With SevenNet-0 (machine-learned potential), we obtain for AlBa₂Si [Amm2, #38] a lowest zone-centre optic mode frequency (negative when imaginary) of 41.84 cm-1.

Calculations on Ti8CO [Fm-3m] with HSEsol yield an electronic DOS in a window of about ±0.4 eV centered on the Fermi energy of 0.725 states/eV per atom, a Hill shear modulus of 92.33 GPa, a Hill Young's modulus EH of 235.5 GPa, a frequency of the highest optical mode at Γ in the computed cell of 667.5 cm-1, a ΔH_mix relative to Ti₄O (Pm3̄m) and Ti₄C (Pm3̄m) of -31.03 meV per atom and a Hill-averaged Poisson ratio of 0.275.